Q: What does RPBE on rescaled rev-vdW-DF2 geometries give for stepped Mo(321) with one Mo atom at a depth of 2.3 Å replaced by W (remark: the same calculation in rev-vdW-DF2 missed its lab check on pure metals)?
A: The substitution energy (W taken from solid W, Mo returned to solid Mo) is 0.00 eV and the segregation energy (from the like site 4.0 Å deep, negative if this site is favored) is -0.01 eV.

Task: estimate the BEEF-vdW on rescaled rev-vdW-DF2 geometries result for substitutional Hf at the Cu site 1.0 Å below the Al-terminated θ-CuAl$_2$(001) surface (remark: the same calculation in rev-vdW-DF2 missed its lab check on pure metals; a whole plane shifted sideways, so it may depend on the slab's size).
Answer: substitution energy (Hf taken from solid Hf, Cu returned to solid Cu) 0.62 eV

Task: estimate the RPBE on rescaled rev-vdW-DF2 geometries result for one Ge atom in Rh(110) (substitutional site, top surface layer) (remark: the same calculation in rev-vdW-DF2 missed its lab check on pure metals).
Answer: substitution energy (Ge taken from solid Ge, Rh returned to solid Rh) -1.90 eV and segregation energy (from the like site 5.2 Å deep, negative if this site is favored) -1.15 eV

Q: What does r2SCAN+rVV10 on rescaled rev-vdW-DF2 geometries give for one As-for-Si substitution 4.5 Å deep in IrSi(011) with Si termination (axes chosen so that b < a < c) (remark: the same calculation in rev-vdW-DF2 missed its lab check on pure metals; a whole plane shifted sideways, so it may depend on the slab's size)?
A: The substitution energy (As taken from gaseous AsH3 minus 3/2 H2, Si returned to solid Si) is 0.31 eV.

Task: estimate the r2SCAN+rVV10 on rescaled rev-vdW-DF2 geometries result for the NiAl(110) slab with one Mo atom substituted at the Ni site 2.1 Å below its Al/Ni-terminated surface (remark: the same calculation in rev-vdW-DF2 missed its lab check on pure metals).
Answer: substitution energy (Mo taken from solid Mo, Ni returned to ferromagnetic solid Ni) 2.16 eV and segregation energy (from the like site 4.2 Å deep, negative if this site is favored) 0.31 eV

Q: What does rev-vdW-DF2 give for Zn substituting for one Si atom at a depth of 3.1 Å in Si-terminated C54 TiSi$_2$(111) (shortest axis a, longest axis c) (remark: this method missed its lab check on pure metals; the clean surface is partly reconstructed)?
A: The substitution energy (Zn taken from solid Zn, Si returned to solid Si) is 0.78 eV and the segregation energy (from the like site 4.4 Å deep, negative if this site is favored) is -0.11 eV.

Q: What does PBEsol on r2SCAN geometries give for K substituting for W in amorphous WN (site-averaged) (remark: not checked against measurements; a learned potential made the glass)?
A: The substitution energy (against bulk K and bulk W) is 2.58 eV.

Task: estimate the r2SCAN result for Rh substituting for Ta in amorphous TaN (site-averaged) (remark: not checked against measurements; a learned potential made the glass).
Answer: substitution energy (against bulk Rh and bulk Ta) 2.03 eV

Task: estimate the r2SCAN+rVV10 on rescaled rev-vdW-DF2 geometries result for Al/Ir-terminated IrAl(110) with one outermost Al atom replaced by Br (optimized geometry has Br off its nominal site) (remark: the same calculation in rev-vdW-DF2 missed its lab check on pure metals).
Answer: substitution energy (Br taken from gaseous HBr minus ½ H2, Al returned to solid Al) 1.62 eV and segregation energy (from the like site 4.4 Å deep, negative if this site is favored) -6.39 eV

Task: estimate the r2SCAN+rVV10 on rescaled rev-vdW-DF2 geometries result for substitutional Cl on the Si site 3.5 Å below the Ni-terminated δ-Ni$_2$Si(100) surface (axes chosen so that b < a < c) (remark: the same calculation in rev-vdW-DF2 missed its lab check on pure metals; the clean slab may be magnetic; metastable, as a structure with a displaced host atom lies lower).
Answer: substitution energy (Cl taken from gaseous HCl minus ½ H2, Si returned to solid Si) 4.29 eV

Task: estimate the RPBE on rescaled rev-vdW-DF2 geometries result for Si in place of one Cu atom 3.6 Å below the Cu(100) surface (remark: the same calculation in rev-vdW-DF2 missed its lab check on pure metals).
Answer: substitution energy (Si taken from solid Si, Cu returned to solid Cu) -0.24 eV and segregation energy (from the like site 5.4 Å deep, negative if this site is favored) 0.01 eV

Task: estimate the RPBE on r2SCAN geometries result for Mo substituting for W in amorphous Ru$_{46}$W$_{28}$N$_{26}$ (site-averaged) (remark: not checked against measurements; a learned potential made the glass; only 2 sites gave a value).
Answer: substitution energy (against bulk Mo and bulk W) -0.10 eV

Q: What does r2SCAN+rVV10 on rescaled rev-vdW-DF2 geometries give for the TiSi(210) slab with one Al atom substituted at the Ti site 3.1 Å below its Si/Ti-terminated surface (axes b < c < a) (remark: the same calculation in rev-vdW-DF2 missed its lab check on pure metals)?
A: The substitution energy (Al taken from solid Al, Ti returned to solid Ti) is 2.69 eV and the segregation energy (from the like site 5.1 Å deep, negative if this site is favored) is -0.21 eV.

Task: estimate the r2SCAN+rVV10 on rescaled rev-vdW-DF2 geometries result for N in place of one W atom 1.2 Å below the Si-terminated tetragonal WSi2(112) surface (N relaxes off the site) (remark: the same calculation in rev-vdW-DF2 missed its lab check on pure metals).
Answer: substitution energy (N taken from gaseous NH3 minus 3/2 H2, W returned to solid W) 2.59 eV and segregation energy (from the like site 5.1 Å deep, negative if this site is favored) -2.17 eV

Task: estimate the r2SCAN+rVV10 on rescaled rev-vdW-DF2 geometries result for one W atom in Al(111) (substitutional site, top surface layer) (remark: the same calculation in rev-vdW-DF2 missed its lab check on pure metals).
Answer: substitution energy (W taken from solid W, Al returned to solid Al) 0.43 eV and segregation energy (from the like site 4.7 Å deep, negative if this site is favored) 0.89 eV

Q: What does r2SCAN+rVV10 on rescaled rev-vdW-DF2 geometries give for Br-doped Ru(10$\bar{1}$0) (one substitutional dopant, site 3.0 Å below the surface) (remark: the same calculation in rev-vdW-DF2 missed its lab check on pure metals)?
A: The substitution energy (Br taken from gaseous HBr minus ½ H2, Ru returned to solid Ru) is 4.65 eV and the segregation energy (from the like site 4.6 Å deep, negative if this site is favored) is -0.02 eV.

Q: What does BEEF-vdW on rescaled rev-vdW-DF2 geometries give for the S_Ru defect 0.2 Å beneath the CsCl-type RuSi(110) surface with mixed Ru/Si termination (optimized geometry has S off its nominal site) (remark: the same calculation in rev-vdW-DF2 missed its lab check on pure metals)?
A: The substitution energy (S taken from gaseous H2S minus H2, Ru returned to solid Ru) is 0.50 eV and the segregation energy (from the like site 4.2 Å deep, negative if this site is favored) is -3.89 eV.

Task: estimate the r2SCAN+rVV10 on rescaled rev-vdW-DF2 geometries result for one chlorine atom incorporated on the platinum sublattice of PtSi at 4.0 Å below the silicon-terminated (011) face (b < a < c setting, Cl relaxes off-site) (remark: the same calculation in rev-vdW-DF2 missed its lab check on pure metals; metastable, as a structure with a displaced host atom lies lower).
Answer: substitution energy (Cl taken from gaseous HCl minus ½ H2, Pt returned to solid Pt) 4.92 eV

Task: estimate the rev-vdW-DF2 result for Ga_Ti in Al$_3$Ti(110) (Al-terminated, site depth 1.3 Å) (optimized geometry has Ga off its nominal site) (remark: this method missed its lab check on pure metals).
Answer: substitution energy (Ga taken from gaseous GaH3 minus 3/2 H2, Ti returned to solid Ti) 0.11 eV and segregation energy (from the like site 4.0 Å deep, negative if this site is favored) -0.15 eV

Task: estimate the rev-vdW-DF2 result for a single H-for-Si substitution in the terminating Co/Si plane of CoSi(100) (H sits at the side of the vacancy, whose formation is included) (remark: this method missed its lab check on pure metals; the clean slab may be magnetic; run without spin, though it may be magnetic).
Answer: substitution energy (H taken from gaseous ½ H2, Si returned to solid Si) 1.68 eV

Task: estimate the RPBE on rescaled rev-vdW-DF2 geometries result for the Ti_Si defect in the topmost plane of the Si-terminated (110) surface of Mo$_3$Si (remark: the same calculation in rev-vdW-DF2 missed its lab check on pure metals).
Answer: substitution energy (Ti taken from solid Ti, Si returned to solid Si) 1.53 eV and segregation energy (from the like site 3.2 Å deep, negative if this site is favored) 0.49 eV

Q: What does RPBE on rescaled rev-vdW-DF2 geometries give for Pt in place of one Si atom 0.5 Å below the Si-terminated tetragonal MoSi2(112) surface (remark: the same calculation in rev-vdW-DF2 missed its lab check on pure metals)?
A: The substitution energy (Pt taken from solid Pt, Si returned to solid Si) is -0.40 eV and the segregation energy (from the like site 4.4 Å deep, negative if this site is favored) is -2.51 eV.

Task: estimate the RPBE on rescaled rev-vdW-DF2 geometries result for one O-for-Sc substitution 2.6 Å deep in ScSi(010) with Sc termination (axes c < a < b, O relaxes off the site) (remark: the same calculation in rev-vdW-DF2 missed its lab check on pure metals).
Answer: substitution energy (O taken from gaseous H2O minus H2, Sc returned to solid Sc) 2.35 eV and segregation energy (from the like site 4.8 Å deep, negative if this site is favored) -0.18 eV

Q: What does r2SCAN+rVV10 on rescaled rev-vdW-DF2 geometries give for Ru in place of one Pt atom in the top plane of the Pt(111) surface (remark: the same calculation in rev-vdW-DF2 missed its lab check on pure metals)?
A: The substitution energy (Ru taken from solid Ru, Pt returned to solid Pt) is 0.72 eV and the segregation energy (from the like site 4.6 Å deep, negative if this site is favored) is 0.72 eV.